Calculations on ordered ZnSe0.5Te0.5 (I-42d) with Stillinger-Weber (force field) yield a min. optical phonon freq. at Γ (imag. as negative) of 102.7 cm^-1. Calculations on the Ta-Cu-Al compound Ta3Cu2Al3 (P3m1) with PBEsol yield a min. optical phonon freq. at Γ (imag. as negative) of 89.18 cm^-1, a ρph(300 K) in the ab plane of 78.47 uOhm cm, a c-axis resistivity due to electron-phonon scattering at 300 K of 93.74 uOhm cm, a dimensionless electron–phonon coupling λel-ph of 0.416 and an average distance an electron travels between collisions at 300 K of 5.171 nm.